DFT results

Compound, Case, Method, Remark, Result
organosilicate glass (SiCOH) with CH2 as a quarter of its bridges (modelled as Si32C16O48H32), "reaction Si-O + H2 → Si-H + H-O of one molecule with one Si-O bond, at one 1.62 Å bond picked as typical, with the attacked Si bonded to 3 O and 1 C, and the leaving O to 2 Si at an angle of 138° to the bond, at the transition state", r2SCAN+rVV10, the glass is a bond-switching model, partial charge of the attacked silicon from Bader analysis 3.08 e; Bader charge on the leaving O atom -1.55 e; AIM charge on the attacking hydrogen atom from the reactant molecule -0.60 e; AIM charge on the hydrogen atom being transferred 0.54 e
porous organosilicate glass (SiCOH) with a CH3:Si ratio of 2:3 (Si27C18O45H54 model), "reaction Si-O + HBr → Si-Br + H-O of one molecule with one Si-O bond, at one 1.63 Å bond picked for a low product, with the attacked Si bonded to 3 O and 1 C, and the leaving O to 2 Si at an angle of 151° to the bond, with the molecule beside it, before it reacts", r2SCAN+rVV10, the glass is a bond-switching model, partial charge of the attacked silicon from Bader analysis 3.15 e; Bader charge on the leaving O atom -1.63 e; q_Bader(Br of the molecule) -0.24 e; AIM charge on the hydrogen atom being transferred 0.23 e
amorphous hydrogenated silicon carbonitride (a-SiCN:H) containing 39 at.% hydrogen (Si36N22C28H54 model), "reaction Si-C + NH3 → Si-NH2 + H-C of one molecule with one Si-C bond, at one 1.92 Å bond picked for a low transition state, with the attacked Si bonded to 2 N and 2 C, and the leaving C to 1 H and 3 Si at angles of 93°, 102° and 146° to the bond, before the molecule comes", r2SCAN+rVV10, the glass is a bond-switching model, partial charge of the attacked silicon from Bader analysis 2.87 e; Bader charge on the leaving C atom -2.11 e
"a-SiO2 (1 OH per 6 Si, Si36O75H6 supercell)", "reaction Si-OH + NH3 → Si-NH2 + H2O of one molecule with one Si-OH bond, at one 1.61 Å bond picked as typical, with the attacked Si bonded to 4 O, and the leaving O to 1 H and 1 Si at an angle of 119° to the bond, in the product", r2SCAN+rVV10, the glass is a bond-switching model, partial charge of the attacked silicon from Bader analysis 3.23 e; q_Bader(N of the molecule) -1.67 e
fluorosilicate glass (SiOF) with 7% F (modelled as Si36F8O68), "reaction Si-F + H2 → Si-H + HF of one molecule with one Si-F bond, at one 1.58 Å bond picked as typical, with the attacked Si bonded to F at 1.58, O at 1.60, O at 1.61 and O at 1.61 Å, and the leaving F to 1 Si, in the product", r2SCAN+rVV10, the glass is a bond-switching model, partial charge of the attacked silicon from Bader analysis 3.12 e; AIM charge on the attacking hydrogen atom from the reactant molecule -0.65 e
PSG with a cation fraction P/(P + Si) of 1/9 (model Si32P4O74), "reaction Si-O + HF → Si-F + H-O of one molecule with one Si-O bond, at the saddle point for breaking a typical 1.61 Å bond between the Si under attack (4 O neighbors) and the leaving O (2 Si neighbors, bond angle 162°)", r2SCAN+rVV10, the glass is a bond-switching model; a higher saddle may lie on the way, partial charge of the attacked silicon from Bader analysis 3.28 e; Bader charge on the leaving O atom -1.54 e; q_Bader(F of the molecule) -0.84 e; AIM charge on the hydrogen atom being transferred 0.69 e
non-crystalline Si2N2O, "reaction Si-O + H2 → Si-H + H-O of one molecule with one Si-O bond, one 1.64 Å bond screened for a low transition-state energy, first shell of attacked Si: 1 O and 3 N, of leaving O: 2 Si at 115° from the bond, molecule at the site but not yet reacted", r2SCAN+rVV10, a learned potential made the glass, partial charge of the attacked silicon from Bader analysis 3.13 e; Bader charge on the leaving O atom -1.64 e; AIM charge on the attacking hydrogen atom from the reactant molecule 0.00 e; AIM charge on the hydrogen atom being transferred -0.01 e
methyl-terminated OSG (SiCOH) with Me/Si = 1.0 (Si22C22O33H66 cell), "reaction Si-O + H2 → Si-H + H-O of one molecule with one Si-O bond, at one 1.63 Å bond picked for a low product, with the attacked Si bonded to 3 O and 1 C, and the leaving O to 2 Si at an angle of 135° to the bond, in the product", r2SCAN+rVV10, the glass is a bond-switching model, partial charge of the attacked silicon from Bader analysis 3.01 e; Bader charge on the leaving O atom -1.48 e; AIM charge on the attacking hydrogen atom from the reactant molecule -0.68 e; AIM charge on the hydrogen atom being transferred 0.66 e
hydrogenated amorphous silicon carbonitride (SiCN:H) with 21% H (modelled as Si46N32C26H28), "reaction Si-C + H2O → Si-OH + H-C of one molecule with one Si-C bond, at one 1.9 Å bond picked as typical, with the attacked Si bonded to 2 N and 2 C, and the leaving C to 2 H and 2 Si at angles of 107°, 110° and 112° to the bond, before the molecule comes", r2SCAN+rVV10, the glass is a bond-switching model, partial charge of the attacked silicon from Bader analysis 2.89 e; Bader charge on the leaving C atom -1.38 e
amorphous SiC:H with a hydrogen content of 42 at.% (simulation cell Si40C44H60), "reaction Si-Si + HCl → Si-Cl + H-Si of one molecule with one Si-Si bond, at one 2.49 Å bond picked for a low product, with the attacked Si bonded to 1 H, 2 C and 1 Si, and the leaving Si to 3 C and 1 Si at angles of 98°, 107° and 135° to the bond, with the molecule beside it, before it reacts", r2SCAN+rVV10, the glass is a bond-switching model, partial charge of the attacked silicon from Bader analysis 2.14 e; Bader charge on the leaving Si atom 1.84 e; q_Bader(Cl of the molecule) -0.38 e; AIM charge on the hydrogen atom being transferred 0.32 e
organosilicate glass (SiCOH) with CH3/Si = 1/3 (Si30C10O55H30 model), "reaction Si-O + H2 → Si-H + H-O of one molecule with one Si-O bond, host alone without the guest molecule, one representative 1.61 Å bond in a 142° Si–O–Si linkage, with 4 O ligands on the Si to be attacked and 2 Si on the leaving O", r2SCAN+rVV10, the glass is a bond-switching model, partial charge of the attacked silicon from Bader analysis 3.27 e; Bader charge on the leaving O atom -1.64 e
Si44N62H26 model of a-SiN:H with 20% hydrogen content, "reaction Si-H + NH3 → Si-NH2 + H2 of one molecule with one Si-H bond, at one 1.49 Å bond picked for a low product, with the attacked Si bonded to 1 H and 3 N, and the leaving H to 1 Si, with the molecule beside it, before it reacts", r2SCAN+rVV10, the glass is a bond-switching model, partial charge of the attacked silicon from Bader analysis 2.99 e; Bader charge on the leaving H atom -0.68 e; q_Bader(N of the molecule) -1.22 e; AIM charge on the hydrogen atom being transferred 0.42 e